Calculations on Ti3Zn2Ga (Cmmm) with DFT-PBEsol yield a Debye characteristic temperature from elastic data of 392.8 K.

With DFT-HSE06, we obtain for VSnO4 (Cmmm) a Debye characteristic temperature from elastic data of 680.3 K.

Calculations on Zr2IrPtSi2 (Pmn21) with DFT-PBEsol yield a Debye characteristic temperature from elastic data of 430.3 K.

Calculations on Ti2HgBr4 (C2/m) with DFT-r2SCAN yield a Debye characteristic temperature from elastic data of 144.3 K.

With DFT-PBEsol, we obtain for TaIr (I41/amd) a Debye characteristic temperature from elastic data of 300.9 K.

With PET-OMAD-S (machine-learned potential), we obtain for CsCuCdS2 (Cmme) a Debye characteristic temperature from elastic data of 143.6 K.

Calculations on SbAsP6 (R3) with PET-OMat-S (machine-learned potential) yield a Debye characteristic temperature from elastic data of 280.9 K.

Calculations on Fr2Na3I5 (C2/m) with DFT-r2SCAN yield a Debye characteristic temperature from elastic data of 108.5 K.